DFT results

When Pt2W in Cmcm is calculated with GGA-PBEsol, the heat of formation is -0.37 eV/atom.

We ran HSE on YRuSn3 in I4mm (remark: doubtful: it includes the strain energy of another functional's geometry) and found that its heat of formation is -0.39 eV/atom.

When a neutral vacancy on the vanadium sublattice (v_V) in VCsN2 in Fd-3m (32-atom cell, μ_i = μ_i(pure element)) is calculated with MACE-MPA-0 (machine-learned potential), the formation energy E_f is 7.36 eV.

We ran DD-RSH-CAM on a Ge dopant on an Al site (Ge_Al) in AlLiSi2O6 in C222 (site fraction 1/4) and found that its calculated largest E_g near the Fermi energy is 4.949 eV, its calculated electronic gap between occupied and empty levels is 3.790 eV, its total spin magnetic moment of the cell is 1 μB and its highest spin magnetic moment among all atomic sites is 0.302 μB.

We ran r²SCAN on a (101)-oriented surface of In4Ca9 in I4/m (14.7 Å thick) and found that its work function φ is 2.63 eV.

We ran HSE on a (001) film of Hf2Pd2Au (about 10 Å thick (on the ordered crystal's own axes)) and found that its work function φ is 4.21 eV.

When CoMn2V3 in P4/mmm is calculated with GGA-PBEsol, the minimum optical phonon frequency ω_min at the Γ point (imaginary modes negative) is 120.0 cm^-1.

We ran vdW-DF3-opt1 on a (11-20)-oriented surface of Ru3Nb2Ti in P-3m1 (8.8 Å thick) (remark: doubtful) and found that its mean density of states in a window of roughly ±0.2 eV centred on E_F is 0.657 states/eV per atom.

We ran PET-OMat-S (machine-learned potential) on SrPd2Au4 in I4/mmm and found that its minimum optical phonon frequency ω_min at the Γ point (imaginary modes negative) is 44.84 cm^-1.

We ran HLE16 on SrGe2I6 in C2/m (remark: doubtful) and found that its hole conductivity effective mass (directional harmonic mean) is 1.890 m₀.

We ran HSE on a (010)-oriented surface of AuNiLa2Mg4 in Amm2 (11.0 Å thick) (remark: doubtful: it includes the strain energy of another functional's geometry) and found that its surface formation energy is 0.96 J m⁻².

When a Ca dopant on a Sc site (Ca_Sc) in AlB2-type scandium diboride (site fraction 1/8) is calculated with TM, the mean density of states in a window of roughly ±0.4 eV centred on E_F is 0.293 states/eV per atom.

When Cu4Cd2Si2TeSe7 in Cm is calculated with r²SCAN, the heat of formation is -0.34 eV/atom.

When a Sc dopant on a Ge site (Sc_Ge) in A15 triniobium germanide (doped with 25% scandium) is calculated with LAK, the mean density of states in a window of roughly ±0.4 eV centred on E_F is 0.884 states/eV per atom.

We ran GGA-PBEsol on Cr substituting for Fe in MnFe3Si4 in R3 (1 in 12) and found that its energy of substitution is 0.61 eV.

When a neutral vacancy on the P sublattice (V_P) (next to 3 Al and 1 Ga) in Al2GaN2P in P1 (24-atom cell, μ_i = μ_i(pure element)) is calculated with OFR2 (remark: doubtful: it includes the strain energy of another functional's geometry), the formation energy E_f is 2.08 eV.

We ran rMS-RPBEl on a neutral Bi vacancy (site 1 of 2) in MnBi2GeS6 in R3 (30-atom cell, from the pure elements) (remark: not the ground state; doubtful: it includes the strain energy of another functional's geometry) and found that its formation energy E_f is 1.28 eV.

We ran r2SCAN+SOC on the (101) surface of Mg4Pd5Au in P4/mmm (12.6 Å film) and found that its mean density of states in a window of roughly ±0.2 eV centred on E_F is 0.302 states/eV per atom.

When a (101)-oriented surface of tetragonal lithium yttrium tetrafluoride (9.3 Å thick) is calculated with r2SCAN+rVV10 (remark: doubtful: the cell's symmetry or starting geometry may have kept it from a lower structure), the surface formation energy is 1.27 J m⁻².

When a (10-10) film of Cu2YLiP2 (thickness ≈ 14 Å) is calculated with rMS-RPBEl, the mean density of states in a window of roughly ±0.2 eV centred on E_F is 0.104 states/eV per atom.

When a neutral vacancy on the Ti sublattice (V_Ti) in TiTl2LiCl6 in R-3 (supercell of 40 atoms) is calculated with r²SCAN, the average nearest-neighbor outward relaxation at the defect site is 0.203 Å and the largest displacement of a host atom is 0.541 Å.

We ran PBEsol+D3(BJ) on a Sn dopant on a Bi site (Sn_Bi) in Bi2Cs3 in C2/c (doped with 25% tin) and found that its mean density of states in a window of roughly ±0.4 eV centred on E_F is 0.826 states/eV per atom.

We ran HISS+SOC on a (101) film of Al4Pt4Ba (film thickness ~8 Å, plane indexed on the ordered lattice, In replacing the outermost Al atoms) and found that its work function φ is 4.36 eV.

We ran GGA-PBEsol on a neutral In vacancy (site 7 of 7) in In7AsSb6 in R3m (42-atom cell) and found that its mean density of states in a window of roughly ±0.4 eV centred on E_F is 0.248 states/eV per atom.